1. lutetium disilicate(011) in P2_1/c, monoclinic, O termination above Lu, O and O, from the bulk band edges: r2SCAN meta-GGA VBM depth below vacuum 6.7 eV
2. Ruddlesden-Popper Sr2HfO4, Vac_O, Wyckoff 4e, fractional coordinates (0, 0, 0.16), defect formation energy minimized over allowed chemical potentials: r²SCAN with HSE06 band edges (remark: further charges may be stable; The perfect crystal gains by a distortion that a defect or a carrier set off in another calculation, so it is probably unstable at 0 K, and these numbers are for the undistorted form) E_f(q = +2, EF = E_VBM) -6.93 eV, E_f(q = +1, EF = E_VBM) -3.67 eV, E_f(q = 0, EF = E_VBM) 0.40 eV
3. Mg6ZrO8 in Fm-3m, cubic, N_O, 8c site at fractional coordinates (0.25, 0.25, 0.25), growth optimized for forming this defect: r²SCAN with HSE06 band edges (remark: The perfect crystal gains by a distortion that a defect or a carrier set off in another calculation, so it is probably unstable at 0 K, and these numbers are for the undistorted form) defect formation energy E^f for a mid-gap Fermi level 1.71 eV
4. Pb6CdTeO10(110) in C222_1, orthorhombic, Pb termination above a half-occupied layer of Pb2O2 and O: r2SCAN meta-GGA azimuthally averaged tensile surface stress 0.1 N/m
5. BaMgO2 in P4/nmm, tetragonal: r²SCAN with HSE06 band edges (remark: only lower bounds) Fermi-level limit for hole doping measured upward from the top of the valence band 0.50 eV, EC − EF at the n-type dopability limit -0.49 eV
6. SrY2O4 in Cmcm, N on O's site, site 4a at 0 0 0, in the growth that favours it most: r²SCAN with HSE06 band edges defect formation energy E^f for a mid-gap Fermi level 1.49 eV
7. RbYS2 in R-3m, rhombohedral, Cr_Y: r²SCAN+rVV10 with HSE06 band edges (remark: further charges may be stable) PL FWHM (300 K, hole capture, initial charge -1) 0.47 eV
8. MgPd5As in P4/mmm, (112) surface, ending in 2 Pd over MgPdAs: r2SCAN meta-GGA surface relaxation Δz of the outer Pd atoms (relative to the slab center, outward positive) -0.07 Å
9. YBO2Se in Cmc21, Y vacancy: DD-RSH-CAM (remark: further charges may be stable) trap level Et − Ev (+/−) 1.71 eV, trap depth Ec − Et (+/−) 2.60 eV, trap level Et − Ev (−/3−) 2.05 eV, trap depth Ec − Et (−/3−) 2.27 eV
10. C12H12BIN8Pb(1-11) in P-1, triclinic, H (out of BC3NH3) termination above C (out of C2N2H), H (out of NH), CH, H (out of PbCH2), a half-occupied layer of N, PbCH (out of PbCH2), C, C, N (out of NH), CN2H (out of C2N2H), NH, C2H, BC3NH2 (out of BC3NH3) and CN2H2I: r²SCAN+rVV10 surface relaxation Δz of the outer H atoms (relative to the slab center, outward positive) -0.03 Å
11. alpha-pentalithium aluminate, Al_Li, 8c site at fractional coordinates (0.1, 0.14, 0.13), growth optimized for forming this defect: r²SCAN with HSE06 band edges (remark: further charges may be stable) defect formation energy E^f for a mid-gap Fermi level -0.01 eV
12. LuV2O6 in P-1, triclinic: r²SCAN+U calculated band gap 1.2 eV
13. SrAl2Ge2 in P-3m1, trigonal, neutral Vac_Al, μ_Al at the Al-rich limit: r2SCAN meta-GGA defect formation energy without geometry optimisation 2.45 eV
14. Eu4AmO(BO3)3 in Cm, monoclinic, neutral Vac_O, 2a site (0.18, 0, 0.09), O-rich conditions: r2SCAN meta-GGA defect formation enthalpy ΔHf 6.2 eV
15. Si2(CN2)N2 in Aea2, interstitial Ta, in equilibrium with the phases into which the crystal would decompose: r²SCAN with HSE06 band edges (remark: further charges may be stable) E_f(q = -1, EF = E_VBM) 8.50 eV, E_f(q = -2, EF = E_VBM) 13.95 eV, E_f(q = -3, EF = E_VBM) 19.33 eV
16. arsenic(II) sulfide in Pbcn, orthorhombic, N_S, Wyckoff position 8d at (0.11, 0.39, 0.54): r²SCAN+rVV10 with HSE06 band edges acceptor ionization energy (0/−) 0.06 eV, trap depth Ec − Et (0/−) 1.15 eV